Within rev-vdW-DF2//r²SCAN+rVV10, the ligand transfer O* + BF3 → O-BF2* + F*, which hands F to a top Hf atom (originally bonded to 6 O) on bare monoclinic HfO2(-111) (1.31 nm² cell) (remark: not checked against measurements; a higher saddle may lie on the way; the saddle covers only a later part of the step; the saddle covers only part of the step) is found to have a reverse reaction barrier of 0.03 eV.